Computed values

With rev-vdW-DF2, we obtain for the reaction Ti(CH3NCH2)* → Ti* + CH3NCH2* on N/Ti-terminated TiN(100) a titanium-nitrogen distance in the activated complex (bond being broken) of 3.15 Å, a modulus of the imaginary harmonic frequency of the transition structure on a rigid slab of 99 cm-1, a q_Bader(ads) at the TS of -0.24 e and a ZPE correction to the forward barrier of -0.08 eV.